a free-standing (100) film of 6 cation layers cut from rutile (P42/mnm) TiO2, 2×2 cell, with 3 HF taken up on each face per 54 Å² cell by one-shot HSE06 on r2SCAN+rVV10 orbitals and geometries (remark: this method missed its lab check; sensitive to the arrangement of H; the k-mesh can miss a band edge) => ionisation energy (from the bulk band edge, mean of both faces) 8.32 eV
unsupported (001) nanosheet comprising 12 cationic layers of orthorhombic Pca21-Hf<sub>0.5</sub>Zr<sub>0.5</sub>O<sub>2</sub>, P along c, Hf and Zr ordered on alternate planes, 1×2 in-plane supercell, transfer of 1 O²⁻ per 53 Å² from the negative side to the positive side by one-shot HSE06 on r2SCAN+rVV10 orbitals and geometries (remark: this method missed its lab check; the k-mesh can miss a band edge) => ionisation energy (from the bulk band edge, polarization's positive face) 8.33 eV, ionisation energy (from the bulk band edge, polarization's negative face) 8.50 eV
(10-10) slab in vacuum with 6 cation layers cleaved from bulk wurtzite GaN (space group P6_3mc), 2×1 in-plane cell, uptake of 2 NH<sub>3</sub> per face per 33 Å² by r2SCAN+rVV10 (remark: not checked against measurements; sensitive to the arrangement of H; the k-mesh can miss a band edge) => ionisation energy (mean of both faces) 5.36 eV, electron affinity (mean of both faces) 2.75 eV, computed band gap (counting any surface states) 2.60 eV
a free-standing (100) film of 4 cation layers cut from antipolar orthorhombic (Pbca) HfO2, indexed on a 10.0 × 5.2 × 5.0 Å cell, bare by HSE06 on r2SCAN+rVV10 geometries (remark: this method missed its lab check; it may have no barrier to the lower form; only metastable; the k-mesh can miss a band edge) => ionisation energy (from the bulk band edge, mean of both faces) 8.73 eV
substrate-free ZrO<sub>2</sub> film 5 cation layers thick, cut parallel to the (001) plane of the monoclinic P21/c crystal, bare surfaces by r2SCAN+rVV10 (remark: the same calculation in HSE06 missed its lab check; the k-mesh can miss a band edge) => ionisation energy (from the bulk band edge, mean of both faces) 7.62 eV
substrate-free alpha-Al<sub>2</sub>O<sub>3</sub> film (R-3c corundum) with (0001) orientation and 8 layers of cations, indices w.r.t. 4.8×4.8×13.0 Å cell, O swapped for 2 F on both sides, 1× per side per 20 Å² by r2SCAN+rVV10 (remark: not checked against measurements; the k-mesh can miss a band edge) => ionisation energy (mean of both faces) 10.34 eV, electron affinity (mean of both faces) 3.62 eV, computed band gap (counting any surface states) 6.73 eV
unsupported (001) nanosheet comprising 6 cationic layers of orthorhombic Pca21-HfO<sub>2</sub>, polar axis c, 1×2 cell, with 2 × (OH⁻ added on the positive face and H⁺ added on the negative face), doped with 1 Nb for Hf and 1 N for O per 52 Å² cell, dopants in the outermost cation layer at the polarization's positive face by one-shot HSE06 on r2SCAN+rVV10 orbitals and geometries (remark: not checked against measurements; includes a lasting rearrangement of the host; sensitive to the arrangement of H; the k-mesh can miss a band edge) => ionisation energy (polarization's positive face) 7.15 eV, ionisation energy (polarization's negative face) 6.64 eV, electron affinity (polarization's positive face) 2.20 eV, electron affinity (polarization's negative face) 1.69 eV, computed band gap (counting any surface states) 4.95 eV
free-standing SnO<sub>2</sub>(110) thin film (rutile, P42/mnm, 4 cation layers), ε<sub>∥</sub> = +2% (biaxial), no surface passivation by r2SCAN+rVV10 (remark: not checked against measurements; the k-mesh can miss a band edge) => ionisation energy (mean of both faces) 7.74 eV, electron affinity (mean of both faces) 6.54 eV, computed band gap (counting any surface states) 1.20 eV
a free-standing (110) film of 6 cation layers cut from rock salt (Fm-3m) AlN, bare by HSE06 on r2SCAN+rVV10 geometries (remark: not checked against measurements; the k-mesh can miss a band edge) => ionisation energy (mean of both faces) 5.21 eV, electron affinity (mean of both faces) 2.98 eV, computed band gap (counting any surface states) 2.24 eV
a free-standing (100) film of 6 cation layers cut from β (C2/m) Ga2O3, indexed on a 12.2 × 3.0 × 5.8 Å cell, at -2% biaxial strain, bare by one-shot HSE06 on r2SCAN+rVV10 orbitals and geometries (remark: not checked against measurements; the k-mesh can miss a band edge) => ionisation energy (mean of both faces) 8.23 eV, electron affinity (mean of both faces) 4.03 eV, computed band gap (counting any surface states) 4.19 eV
a free-standing (10-10) film of 5 cation layers cut from wurtzite (P63mc) ZnO, bare by one-shot HSE06 on r2SCAN+rVV10 orbitals and geometries (remark: not checked against measurements; the k-mesh can miss a band edge) => ionisation energy (mean of both faces) 7.00 eV, electron affinity (mean of both faces) 4.50 eV, computed band gap (counting any surface states) 2.51 eV
vacuum-separated HfO<sub>2</sub> (101) slab containing 6 cation planes and constructed from the tetragonal structure (space group P42/nmc), orientation given for a 3.6 × 3.6 × 5.2 Å bulk cell, uncapped, aluminum doping in the outermost cation plane, 2 Al in place of Hf with 1 oxygen vacancy per 45 Å² cell by r2SCAN+rVV10 (remark: not checked against measurements; the doped film is only metastable; the k-mesh can miss a band edge) => ionisation energy (face near the dopants) 7.27 eV, ionisation energy (far face) 7.13 eV, electron affinity (face near the dopants) 2.51 eV, electron affinity (far face) 2.37 eV, computed band gap (counting any surface states) 4.77 eV
unsupported (001) nanosheet comprising 6 cationic layers of orthorhombic Pca21-ZrO<sub>2</sub>, polar axis c, 1×2 cell, with 2 × (OH⁻ added on the positive face and H⁺ added on the negative face), doped with 1 Ge for Zr per 53 Å² cell, dopants in the middle layers by one-shot HSE06 on r2SCAN+rVV10 orbitals and geometries (remark: not checked against measurements; sensitive to the arrangement of H; the k-mesh can miss a band edge) => ionisation energy (polarization's positive face) 7.70 eV, ionisation energy (polarization's negative face) 5.92 eV, electron affinity (polarization's positive face) 3.15 eV, electron affinity (polarization's negative face) 1.38 eV, computed band gap (counting any surface states) 4.54 eV